{"compound": "ThLi2K2S4", "space_group": "C2/m", "method": "r²SCAN", "EFG tensor eigenvalue Vzz for K [×10²¹ V/m²]": -0.44, "electric field gradient asymmetry η at the potassium nucleus": 0.76, "absolute value of eQV_zz/h at the potassium nucleus [MHz]": 0.636, "maximum potassium nuclear quadrupole resonance (NQR) frequency [MHz]": 0.347, "EFG tensor eigenvalue Vzz for Li [×10²¹ V/m²]": 0.04, "electric field gradient asymmetry η at the lithium nucleus": 0.88}
{"compound": "Zn2Zr6Sc", "space_group": "C2/m", "method": "r²SCAN", "EFG tensor eigenvalue Vzz for Sc [×10²¹ V/m²]": -1.83, "electric field gradient asymmetry η at the scandium nucleus": 0.10, "absolute value of eQV_zz/h at the scandium nucleus [MHz]": 9.71, "maximum scandium nuclear quadrupole resonance (NQR) frequency [MHz]": 2.08, "EFG tensor eigenvalue Vzz for Zn [×10²¹ V/m²]": -2.06, "electric field gradient asymmetry η at the zinc nucleus": 0.10}
{"compound": "Al4Fe8Y", "space_group": "I4/mmm", "method": "r²SCAN", "EFG tensor eigenvalue Vzz for Y [×10²¹ V/m²]": -1.66, "electric field gradient asymmetry η at the yttrium nucleus": 0.00, "EFG tensor eigenvalue Vzz for Al [×10²¹ V/m²]": -1.46, "electric field gradient asymmetry η at the aluminum nucleus": 0.83, "absolute value of eQV_zz/h at the aluminum nucleus [MHz]": 5.19, "maximum aluminum nuclear quadrupole resonance (NQR) frequency [MHz]": 1.41}
{"compound": "In4As3S", "space_group": "I-42m", "method": "r2SCAN+rVV10", "EFG tensor eigenvalue Vzz for In [×10²¹ V/m²]": 9.94, "electric field gradient asymmetry η at the indium nucleus": 0.01, "absolute value of eQV_zz/h at the indium nucleus [MHz]": 186, "maximum indium nuclear quadrupole resonance (NQR) frequency [MHz]": 30.9, "EFG tensor eigenvalue Vzz for S [×10²¹ V/m²]": -0.33, "electric field gradient asymmetry η at the sulfur nucleus": 0.00}